{"compound": "amorphous-phase GeS2", "system": "one Ne atom, at one cell's bottleneck, in a ring of 9 Ge and 9 S atoms, centred 2.63 Å from the nearest atom of the undisturbed glass, closest contact Ne to S 2.94 Å", "method": "transition-state theory on r2SCAN+rVV10", "remark": "not checked against measurements; a learned potential made the glass; uncertain by an order of magnitude or more; a real film may be far more permeable", "log_10 of the 25 °C dilute-gas permeability through that cell, expressed in mol s⁻¹ m⁻¹ Pa⁻¹": -14.9, "log_10 of the 200 °C dilute-gas permeability through that cell, expressed in mol s⁻¹ m⁻¹ Pa⁻¹": -14.2, "log_10 of the 400 °C dilute-gas permeability through that cell, expressed in mol s⁻¹ m⁻¹ Pa⁻¹": -13.9}
{"compound": "amorphous-phase GeSe2", "system": "one Xe atom, bottleneck of one cell, d(center–nearest atom) = 2.23 Å in the unperturbed host, guest–host d_min = 3.33 Å for Xe···Se", "method": "transition-state theory on r2SCAN+rVV10", "remark": "not checked against measurements; a learned potential made the glass; what the saddle joins is unconfirmed; counted from a lower form of the glass; the top is approximate, as no saddle converged; uncertain by an order of magnitude or more; a real film may be far more permeable", "log_10 of the 25 °C dilute-gas permeability through that cell, expressed in mol s⁻¹ m⁻¹ Pa⁻¹": -42.6, "log_10 of the 200 °C dilute-gas permeability through that cell, expressed in mol s⁻¹ m⁻¹ Pa⁻¹": -32.1, "log_10 of the 400 °C dilute-gas permeability through that cell, expressed in mol s⁻¹ m⁻¹ Pa⁻¹": -26.8}